{"formula": "SiO2", "sg": "P6322", "case": "Sb-for-Si substitution (SbSi), doped with 25% antimony", "lab value": "undoped SiO2 (phase not stated): band gap = 9.0 eV (indirect)", "xc": "HSE06 hybrid DFT", "calculated maximum gap around the Fermi energy [eV]": 2.688, "calculated electronic gap between occupied and empty levels [eV]": 1.266, "total spin moment per cell [μB]": 1, "maximum spin magnetic moment on a single atom [μB]": 0.249}
{"formula": "CdZnSiO4", "sg": "I212121", "case": "neutral O vacancy (site 1 of 2), 28-atom cell", "xc": "DFT (PBEsol)", "calculated maximum gap around the Fermi energy [eV]": 2.095, "calculated electronic gap between occupied and empty levels [eV]": 2.095}